Computed values

When O3SnZr (P4mm, No. 99) (+0.5% [110] uniaxial strain) is calculated with rSCAN, the volume is 14 Å³ per atom.